Calculated properties

## orthorhombic Na₂ZnS₂ (space group Ibam), temperature: 300, bands: hse06, carriers: holes, doping: 19
strained cells' levels (r²SCAN, without spin-orbit coupling) results
holes' deformation potential: 0.9 eV

## rhombohedral Li₆MgO₄ (space group R3̄m), temperature: 300, bands: hse06, carriers: holes, doping: 19
strained cells' levels (r²SCAN, without spin-orbit coupling) results
holes' deformation potential: 2.8 eV

## hexagonal MoSeS (space group P6̄m2), temperature: 300, bands: hse06, carriers: holes, doping: 19
strained cells' levels (r²SCAN, without spin-orbit coupling) results
holes' deformation potential: 4.2 eV

## tetragonal ordered Mg₀.₅Zn₀.₅O (space group P4/mmm), temperature: 300, carriers: holes, doping: 19
r2SCAN meta-GGA results
holes' deformation potential: 1.7 eV
electronic permittivity, as AMSET was given it: 3.9
static permittivity, as AMSET was given it: 15.5
polar phonon's effective energy: 73 meV
longitudinal modulus, as AMSET was given it: 317 GPa

## ZnBe4S5 (space group I-4), temperature: 900, bands: hse06, carriers: holes, doping: 19
strained cells' levels (r²SCAN, without spin-orbit coupling) results
holes' deformation potential: 1.7 eV

## wurtsalt ZnZrN2 (space group P3m1), temperature: 300, carriers: holes, doping: 19
r2SCAN meta-GGA results
holes' deformation potential: 1.1 eV
electronic permittivity, as AMSET was given it: 7.9
static permittivity, as AMSET was given it: 36.6
polar phonon's effective energy: 75 meV
longitudinal modulus, as AMSET was given it: 311 GPa

## K6MgO4 (space group P63mc)
strained cells' levels (r²SCAN, without spin-orbit coupling) results
holes' deformation potential: 1.8 eV

## trigonal Cs₂LiBiBr₆ (space group P3̄m1), temperature: 300, bands: hse06, carriers: holes, doping: 19
strained cells' levels (r²SCAN, without spin-orbit coupling) results
holes' deformation potential: 0.7 eV

## trigonal LiIrS₂ (space group P3̄m1), temperature: 300, bands: hse06, carriers: holes, doping: 19
strained cells' levels (r²SCAN, without spin-orbit coupling) results
holes' deformation potential: 1.2 eV

## monoclinic KSbS₂ (space group C2/c), temperature: 300, bands: hse06, carriers: holes, doping: 19
strained cells' levels (r²SCAN, without spin-orbit coupling) results
holes' deformation potential: 0.4 eV

## cubic antiperovskite Sr₃BiN
strained cells' levels (r²SCAN, without spin-orbit coupling) results
holes' deformation potential: 2.6 eV

## orthorhombic PdGeS₃ (space group Pmma), temperature: 300, bands: hse06, carriers: holes, doping: 19
strained cells' levels (r²SCAN, without spin-orbit coupling) results
holes' deformation potential: 1.4 eV

## orthorhombic PbICl (space group Pnma), temperature: 300, bands: hse06, carriers: holes, doping: 19
strained cells' levels (r²SCAN, without spin-orbit coupling) results
holes' deformation potential: 1.0 eV

## tetragonal CuBe₂BS₄ (space group I4̄), temperature: 600, bands: hse06, carriers: holes, doping: 19
strained cells' levels (r²SCAN, without spin-orbit coupling) results
holes' deformation potential: 1.3 eV